First-principles data

At the DFT (r2SCAN) level, tetragonal Au$_3$Fe in P4/mmm shows a mean Bader charge on iron atoms of 0.78 e and a mean Bader charge on gold atoms of -0.26 e.

At the r2SCAN+rVV10 level, triclinic Cs$_3$PSe$_7$Sn in P$\bar{1}$ shows a mean Bader charge on cesium atoms of 0.81 e, a mean Bader charge on tin atoms of 1.24 e, a mean Bader charge on phosphorus atoms of 0.55 e and a mean Bader charge on selenium atoms of -0.60 e.

According to DFT (r2SCAN), trigonal S$_3$ScSr$_2$ in P$\bar{3}$m1 has a mean Bader charge on strontium atoms of 1.46 e, a mean Bader charge on scandium atoms of 1.71 e and a mean Bader charge on sulfur atoms of -1.55 e.

At the DFT (r2SCAN) level, Ca2CoIr3Ge4 in P-4m2 shows a mean Bader charge on calcium atoms of 1.44 e, a mean Bader charge on cobalt atoms of -0.07 e, a mean Bader charge on iridium atoms of -1.25 e and a mean Bader charge on germanium atoms of 0.23 e.

According to r2SCAN+U, monoclinic nickel trifluoride in C2 has a mean Bader charge on nickel atoms of 1.81 e and a mean Bader charge on fluorine atoms of -0.60 e.

At the r2SCAN+rVV10 level, monoclinic AuK$_3$S$_{13}$ in P2/c shows a mean Bader charge on potassium atoms of 0.83 e, a mean Bader charge on gold atoms of 0.36 e and a mean Bader charge on sulfur atoms of -0.22 e.

According to DFT (r2SCAN), cubic ordered NiGa$_{0.5}$Al$_{0.5}$ in Fm$\bar{3}$m has a mean Bader charge on nickel atoms of -1.03 e, a mean Bader charge on gallium atoms of 0.19 e and a mean Bader charge on aluminum atoms of 1.88 e.

At the DFT (r2SCAN) level, CrMn2Rh in P4/mmm shows a mean Bader charge on chromium atoms of 0.35 e, a mean Bader charge on manganese atoms of 0.42 e and a mean Bader charge on rhodium atoms of -1.19 e.

According to DFT (r2SCAN), trigonal ClH$_3$Sr$_2$ in P$\bar{3}$m1 has a mean Bader charge on strontium atoms of 1.52 e, a mean Bader charge on hydrogen atoms of -0.73 e and a mean Bader charge on chlorine atoms of -0.85 e.

At the DFT (r2SCAN) level, orthorhombic H$_6$Ni$_2$ScTi in Amm2 shows a mean Bader charge on scandium atoms of 1.71 e, a mean Bader charge on titanium atoms of 1.62 e, a mean Bader charge on nickel atoms of -0.21 e and a mean Bader charge on hydrogen atoms of -0.48 e.

At the r2SCAN+rVV10 level, hexagonal SbTe$_3$Ti$_3$ in P6$_3$/m shows a mean Bader charge on titanium atoms of 1.36 e, a mean Bader charge on antimony atoms of -1.22 e and a mean Bader charge on tellurium atoms of -0.95 e.

According to r2SCAN+rVV10, monoclinic Al$_2$Ba$_2$LaP$_4$ in C2/m has a mean Bader charge on barium atoms of 1.29 e, a mean Bader charge on lanthanum atoms of 1.63 e, a mean Bader charge on aluminum atoms of 2.03 e and a mean Bader charge on phosphorus atoms of -2.07 e.

According to r2SCAN+rVV10, monoclinic Br$_6$Cs$_2$KLa in P2$_1$/c has a mean Bader charge on cesium atoms of 0.86 e, a mean Bader charge on potassium atoms of 0.84 e, a mean Bader charge on lanthanum atoms of 2.01 e and a mean Bader charge on bromine atoms of -0.76 e.

At the DFT (r2SCAN) level, Pr5Ni19 in R-3m shows a mean Bader charge on praseodymium atoms of 1.40 e and a mean Bader charge on nickel atoms of -0.37 e.

According to DFT (r2SCAN), cubic indium fluoride in Pm$\bar{3}$m has a mean Bader charge on indium atoms of 2.27 e and a mean Bader charge on fluorine atoms of -0.76 e.

At the DFT (r2SCAN) level, tetragonal Rh$_4$TiZn$_3$ in I4/mmm shows a mean Bader charge on titanium atoms of 1.56 e, a mean Bader charge on rhodium atoms of -0.69 e and a mean Bader charge on zinc atoms of 0.40 e.